Simulation summary

Formula & System & Functional & Remark & Mean electrostatic potential at the atomic positions in layer 2 referenced to that in layer 1 (bottom layer counted first) [mV] & Mean electrostatic potential at the atomic positions in layer 3 referenced to that in layer 2 (bottom layer counted first) [mV] & Mean electrostatic potential at the atomic positions in layer 4 referenced to that in layer 3 (bottom layer counted first) [mV] & Mean electrostatic potential at the atomic positions in layer 5 referenced to that in layer 4 (bottom layer counted first) [mV] & Mean electrostatic potential at the atomic positions in layer 6 referenced to that in layer 5 (bottom layer counted first) [mV] \\
\hline
6-layer stack of BN in Ab Bc Ab Bc Ca Ab stacking & stacking listed bottom to top, anions in uppercase & optB86b-vdW & not checked against measurements & 157.0 & -133.2 & 140.7 & 144.8 & 117.8 \\